1. Nb4AlGeC2(11-20) [P-6m2], 6.3 Å thick film: DFT (r2SCAN) surface energy 2.4 J/m²
2. Ti3C2O [C2/m], neutral V_{C} (site 3 of 3), relative to the pure elements, supercell of 36 atoms: BEEF-vdW (remark: doubtful: it includes the strain energy of another functional's geometry) formation energy 1.8 eV
3. ordered Cd0.75Zn0.25S0.25Te0.75(11-20) [R3m], 8.8 Å thick film: hybrid DFT (HSE06) surface energy 0.2 J/m²
4. A15 V3Pd, Ru_{Pd}, 1 out of 8: DFT-PBEsol density of states within about 0.4 eV of the Fermi level 1.244 states/eV per atom
5. K2AgAuS2 [Amm2]: HISS volume 26 Å³ per atom
6. Sc2IrO6 [P42/mnm], (001) surface, 9.3 Å film: HSEsol+SOC (remark: doubtful: it includes the strain energy of another functional's geometry) surface energy 1.6 J/m²
7. Y5Ge3 [P63/mcm], Sb substituting for Ge, 1 in 12: MACE-MPA-0 (machine-learned potential) substitution energy -0.3 eV
8. ordered CuI0.5Cl0.5 [P-4m2]: GFN1-xTB (tight binding) (remark: doubtful: the cell and its end members may not have kept one structure) energy of mixing from CuI and CuCl in the F-43m structure 18.03 meV/atom